Calculated properties

CsCuScTe3 (space group #11)
functional: r2SCAN+rVV10
volume: 33.0 Å3/atom